Calculated properties

Crystal, Functional, Remark, Height of the C atom above the sheet's outer atomic plane (charge +1) [Å], Bader charge of the C atom (charge +1) [e], Net spin moment (charge 0) [μB], "Distance from the C atom to its nearest neighbour, S (charge 0) [Å]", Bader charge of the C atom (charge 0) [e], Net spin moment (charge -1) [μB]
C adsorbed on free-standing single-layer 2H-MoS2, HSE06, "the same atoms are lower as another defect; such sites, shapes and spins missed their lab check", 0.09, -0.60, 2, 1.79, -0.59, 1